the reaction Al(CH3)2Br* → Al(CH3)2* + Br* on Al-terminated Al3Ta(110); harmonic transition-state theory on r2SCAN+rVV10//rev-vdW-DF2 (remark: the same calculation in rev-vdW-DF2 missed its lab check on barriers); log10(k$_{1}$/s⁻¹), forward step, T = 200 °C: 7.8; log10(k$_{1}$/s⁻¹), forward step, T = 300 °C: 8.5; log10(k$_{1}$/s⁻¹), forward step, T = 400 °C: 9.1; log10(k$_{rev}$/s⁻¹) at 300 °C, per site at unit coverages: 11.6; log10 of the reactive sticking coefficient at 300 °C: 0.0
reaction Ru(dmbd)(CO)3* + O* → Ru(dmbd)(CO)2* + CO2* on Ru(0001), dmbd: 2,3-dimethylbutadiene; harmonic transition-state theory on optB88-vdW//rev-vdW-DF2 (remark: the same calculation in rev-vdW-DF2 missed its lab check on barriers; a ligand is bound by another atom than usual; only an estimate, as no saddle converged); log10 of the forward reaction rate per site in s⁻¹ at unit coverages and 200 °C: -6.2; log10 of the forward reaction rate per site in s⁻¹ at unit coverages and 300 °C: -2.6; log10 of the forward reaction rate per site in s⁻¹ at unit coverages and 400 °C: -0.2
reaction Hacac* → acac* + H* on Al-terminated θ-CuAl2(001), Hacac: acetylacetone (enol), acac: acetylacetonate; harmonic transition-state theory on RPBE//rev-vdW-DF2; log10(k$_{1}$/s⁻¹), forward step, T = 200 °C: 10.4; log10(k$_{1}$/s⁻¹), forward step, T = 300 °C: 10.9; log10(k$_{1}$/s⁻¹), forward step, T = 400 °C: 11.2; log10 of the reactive sticking coefficient at 300 °C: -2.4
scission of surface-bound SiFCH$_{3}$ into surface-bound CH$_{3}$ and SiF on the Ni/Si termination of NiSi(111); harmonic transition-state theory on optB88-vdW//rev-vdW-DF2 (remark: the same calculation in rev-vdW-DF2 missed its lab check on barriers); log10(k$_{1}$/s⁻¹), forward step, T = 200 °C: 0.6; log10(k$_{1}$/s⁻¹), forward step, T = 300 °C: 2.6; log10(k$_{1}$/s⁻¹), forward step, T = 400 °C: 4.0; log10(k$_{rev}$/s⁻¹) at 300 °C, per site at unit coverages: -2.6
dissociation of adsorbed RuHCl(CO)$_{3}$ into RuCl(CO)$_{3}$* and H* on Al-terminated RuAl(100); harmonic transition-state theory on optB88-vdW//rev-vdW-DF2 (remark: the same calculation in rev-vdW-DF2 missed its lab check on barriers; the barrier may be too low, as DFT didn't follow the whole path); log10(k$_{1}$/s⁻¹), forward step, T = 200 °C: 7.1; log10(k$_{1}$/s⁻¹), forward step, T = 300 °C: 8.1; log10(k$_{1}$/s⁻¹), forward step, T = 400 °C: 8.8; log10(k$_{rev}$/s⁻¹) at 300 °C, per site at unit coverages: 7.8
loss of one H atom from adsorbed SiH$_{3}$ to the Cu(111) surface, leaving SiH$_{2}$* and H*; harmonic transition-state theory on r2SCAN+rVV10//rev-vdW-DF2 (remark: the same calculation in rev-vdW-DF2 missed its lab check on barriers); log10(k$_{1}$/s⁻¹), forward step, T = 200 °C: 10.1; log10(k$_{1}$/s⁻¹), forward step, T = 300 °C: 10.5; log10(k$_{1}$/s⁻¹), forward step, T = 400 °C: 10.8; log10(k$_{rev}$/s⁻¹) at 300 °C, per site at unit coverages: 10.6
the reaction cyclo[C(CH2CH3)CH2CHCHCHCH]* → PhEt* + H* on Mo(321), PhEt: ethylbenzene; harmonic transition-state theory on optB88-vdW//rev-vdW-DF2 (remark: the same calculation in rev-vdW-DF2 missed its lab check on barriers); log10(k$_{1}$/s⁻¹), forward step, T = 200 °C: 11.4; log10(k$_{1}$/s⁻¹), forward step, T = 300 °C: 11.8; log10(k$_{1}$/s⁻¹), forward step, T = 400 °C: 12.1; log10(k$_{rev}$/s⁻¹) at 300 °C, per site at unit coverages: 3.9
reaction Co(EtCp)* + H* → Co* + EtCpH* on Co(0001), EtCpH: 1-ethylcyclopentadiene; harmonic transition-state theory on r2SCAN+rVV10//rev-vdW-DF2 (remark: the same calculation in rev-vdW-DF2 missed its lab check on barriers; only an estimate, as no saddle converged); log10 of the forward reaction rate per site in s⁻¹ at unit coverages and 200 °C: -12.3; log10 of the forward reaction rate per site in s⁻¹ at unit coverages and 300 °C: -8.1; log10 of the forward reaction rate per site in s⁻¹ at unit coverages and 400 °C: -5.0; log10(k$_{rev}$/s⁻¹) at 300 °C, per site at unit coverages: -0.2
formation of MoO(NH$_{3}$)Cl* and Cl* from MoO(NH$_{3}$)Cl$_{2}$* on the Mo/N-terminated β-Mo$_{2}$N(001) slab; harmonic transition-state theory on r2SCAN+rVV10//rev-vdW-DF2 (remark: the same calculation in rev-vdW-DF2 missed its lab check on barriers); log10(k$_{1}$/s⁻¹), forward step, T = 200 °C: 12.6; log10(k$_{1}$/s⁻¹), forward step, T = 300 °C: 12.6; log10(k$_{1}$/s⁻¹), forward step, T = 400 °C: 12.7; log10(k$_{rev}$/s⁻¹) at 300 °C, per site at unit coverages: 9.3
the reaction cyclo[CH(SiCl3)CHCHCHCH]* → (Cp)* + SiCl3* on Si-terminated TaSi2(10-12); harmonic transition-state theory on RPBE//rev-vdW-DF2; log10(k$_{1}$/s⁻¹), forward step, T = 200 °C: -4.1; log10(k$_{1}$/s⁻¹), forward step, T = 300 °C: -1.0; log10(k$_{1}$/s⁻¹), forward step, T = 400 °C: 1.2; log10(k$_{rev}$/s⁻¹) at 300 °C, per site at unit coverages: -3.6; log10 of the reactive sticking coefficient at 300 °C: -21.3
hfac loss from BOC(CF$_{3}$)(CHC(CF$_{3}$)(O))* to give B* and hfac* on Rh(111), hfac: hexafluoroacetylacetonate; harmonic transition-state theory on RPBE//rev-vdW-DF2; log10(k$_{1}$/s⁻¹), forward step, T = 200 °C: -4.3; log10(k$_{1}$/s⁻¹), forward step, T = 300 °C: -1.3; log10(k$_{1}$/s⁻¹), forward step, T = 400 °C: 0.8; log10(k$_{rev}$/s⁻¹) at 300 °C, per site at unit coverages: 7.1
the reaction Ni(PF3)2* → Ni(PF3)* + PF3* on Al/Ni-terminated NiAl(110); harmonic transition-state theory on optB88-vdW//rev-vdW-DF2 (remark: the same calculation in rev-vdW-DF2 missed its lab check on barriers); log10(k$_{1}$/s⁻¹), forward step, T = 200 °C: 6.8; log10(k$_{1}$/s⁻¹), forward step, T = 300 °C: 7.8; log10(k$_{1}$/s⁻¹), forward step, T = 400 °C: 8.5; log10(k$_{rev}$/s⁻¹) at 300 °C, per site at unit coverages: 10.7